We ran r²SCAN+D4 on the LaAsTe (210) surface (Pnma, no. 62) and found that its specific surface energy is 0.78 J/m^2.
We ran r²SCAN on the (11-23) surface of ZnAlPS (R3m) (remark: may be polar) and found that its specific surface energy is 1.04 J/m^2.
We ran r²SCAN+rVV10 on the Cs$_2$GeSe$_3$ (11$\bar{1}$) surface (C2/m, no. 12) and found that its specific surface energy is 0.20 J/m^2.
When the (112) surface of MoB (I41/amd) is calculated with r²SCAN, the specific surface energy is 2.72 J/m^2.
We ran r²SCAN on the (100) surface of IrSbTe (P213) and found that its specific surface energy is 1.05 J/m^2.
We ran r²SCAN on the D023 HfAl$_3$ (116) surface and found that its specific surface energy is 1.66 J/m^2.
We ran GGA-PBEsol on the Pd$_4$Cu$_3$Al$_2$ (105) surface (I4/mmm, no. 139) and found that its specific surface energy is 1.82 J/m^2.
When the antifluorite Li$_2$Te (111) surface (Fm$\bar{3}$m, no. 225) is calculated with r²SCAN+rVV10, the specific surface energy is 0.34 J/m^2.
We ran r²SCAN on the (001) surface of AlTaO4 (Pbcn) and found that its specific surface energy is 1.34 J/m^2.
When the CsNdZnTe$_3$ (011) surface (Cmcm, no. 63) is calculated with r²SCAN+rVV10, the specific surface energy is 0.40 J/m^2.
When the Mg$_3$In$_2$Se$_6$ (01$\bar{1}$2) surface (R3, no. 146) is calculated with r²SCAN+rVV10, the specific surface energy is 0.63 J/m^2.
When the Sr$_2$BiRhO$_6$ (110) surface (C2/m, no. 12) is calculated with r²SCAN, the specific surface energy is 0.94 J/m^2.
We ran r²SCAN on the MgCr$_2$V$_2$Se$_8$ (110) surface (Imm2, no. 44) and found that its specific surface energy is 0.28 J/m^2.
We ran r²SCAN on the Pd$_2$NbAl (110) surface (Fm$\bar{3}$m, no. 225) and found that its specific surface energy is 1.73 J/m^2.
We ran r²SCAN on the (001) surface of RaSrTi2O6 (P4/mmm) and found that its specific surface energy is 0.87 J/m^2.
We ran r²SCAN on the (010) surface of Ca2Nb2O7 (Cmcm) and found that its specific surface energy is 0.70 J/m^2.
We ran r²SCAN on the (010) surface of AgCdGaTe3 (Cm) and found that its specific surface energy is 0.24 J/m^2.
When the Ca$_3$Bi$_4$ (311) surface (Fdd2, no. 43) is calculated with r²SCAN, the specific surface energy is 0.50 J/m^2.
When the TiMoN$_2$ (10$\bar{1}$3) surface (P6$_3$/mmc, no. 194) is calculated with r²SCAN, the specific surface energy is 1.17 J/m^2.
When the (130) surface of Hf4In5Al (P4/m) is calculated with r²SCAN, the specific surface energy is 1.39 J/m^2.
We ran r²SCAN on the Hg$_2$WO$_4$ (22$\bar{1}$) surface (C2/c, no. 15) and found that its specific surface energy is 0.30 J/m^2.
We ran r²SCAN on the Zr$_3$Al$_2$N (210) surface (P4$_1$32, no. 213) and found that its specific surface energy is 1.97 J/m^2.
When the Tb$_5$AgTl$_4$ (215) surface (P4/mmm, no. 123) is calculated with r²SCAN, the specific surface energy is 0.98 J/m^2.
We ran r²SCAN on the Ag$_2$HgGeS$_4$ (011) surface (Pc, no. 7) and found that its specific surface energy is 0.23 J/m^2.
We ran r²SCAN on the YNi$_4$Ge$_2$ (221) surface (P4$_2$/mnm, no. 136) (spin-paired calculation) and found that its specific surface energy is 1.61 J/m^2.
We ran r²SCAN on the LiPd$_2$PtB (11$\bar{2}$0) surface (P$\bar{6}$2m, no. 189) and found that its specific surface energy is 1.49 J/m^2.
We ran r²SCAN on the pyrochlore Nd$_2$Pt$_2$O$_7$ (211) surface and found that its specific surface energy is 1.89 J/m^2.
We ran r²SCAN on the Y$_2$Tc$_2$C$_3$ (31$\bar{1}$) surface (C2/m, no. 12) and found that its specific surface energy is 1.43 J/m^2.
When the Sr$_2$Ta$_5$O$_9$ (001) surface (P4/mmm, no. 123) is calculated with r²SCAN, the specific surface energy is 1.22 J/m^2.
We ran r²SCAN+rVV10 on the (130) surface of Zr3ZnN (Cmcm) and found that its specific surface energy is 2.03 J/m^2.
When the Fe$_5$Co (210) surface (P4/mmm, no. 123) is calculated with r²SCAN, the specific surface energy is 2.72 J/m^2.
When the As$_2$S$_5$ (001) surface (Fdd2, no. 43) is calculated with r²SCAN (remark: may be polar), the specific surface energy is 0.19 J/m^2.